Computed values

Task: estimate the r2SCAN+SOC result for the (11-20) surface of BaLaPd2Sb2 (P-3m1) (4.6 Å film) (remark: doubtful: it includes the strain energy of another functional's geometry).
Answer: surface energy σ 0.90 J m⁻²

Q: What does r2SCAN meta-GGA give for the (001) surface of SrIr4In6 (I-42m) (15.0 Å film)?
A: The surface energy σ is 1.36 J m⁻².

Q: What does PET-OMat-S (machine-learned potential) give for HfCuNS (11$\bar{2}$0) (R$\bar{3}$m, No. 166) (9.0 Å thin film)?
A: The surface energy σ is 0.90 J m⁻².

Q: What does r2SCAN meta-GGA give for the (11$\bar{2}$0) surface of Ir-Co-Ag-Al compound IrCo$_{2}$AgAl$_{4}$ (R$\bar{3}$m, No. 166) (4.2 Å thin film)?
A: The surface energy σ is 1.73 J m⁻².